When a sheet of Pd2TeSeS2 is calculated with PBE0@PBE (remark: doubtful), the electron affinity is 3.69 eV.

We ran HSE06@PBE on a two-dimensional crystal of SnSSe (both in-plane lattice constants changed by +1%) and found that its electron affinity is 5.10 eV.

When a two-dimensional crystal of cesium fluoride (lattice fixed to that of TlF) is calculated with GGA-PBEsol, the electron affinity is 0.65 eV.

We ran GGA-PBE on a two-dimensional crystal of tungsten ditelluride (uniaxially strained in-plane by +0.8%, normal to a shortest lattice vector) and found that its electron affinity is 3.75 eV.

We ran HSE on a two-dimensional crystal of hafnium disulfide and found that its electron affinity is 4.88 eV.

We ran HSE on a sheet of Co2Cl3Br3 (remark: doubtful) and found that its electron affinity is 5.09 eV.

We ran GGA-PBE on a two-dimensional crystal of ZrSSe (both in-plane lattice constants changed by +0.5%) (remark: doubtful) and found that its electron affinity is 5.16 eV.

We ran PBE+D3(BJ) on a two-dimensional crystal of ordered AlTe0.25Se0.5S0.25 (both in-plane lattice constants changed by +1.5%) (remark: doubtful) and found that its electron affinity is 3.90 eV.

We ran HSE06@PBE on a two-dimensional crystal of WSSe (remark: doubtful) and found that its electron affinity is 3.73 eV.

We ran HSE on a sheet of MnBiSbTe4 (+1.2% biaxial strain in its plane) and found that its electron affinity is 4.09 eV.

When a two-dimensional crystal of lead selenide is calculated with GGA-PBEsol, the electron affinity is 3.30 eV.

We ran PBEsol+D3(BJ) on a two-dimensional crystal of In3Al2GaSe6 (indium aluminum gallium selenide) (remark: doubtful) and found that its electron affinity is 4.13 eV.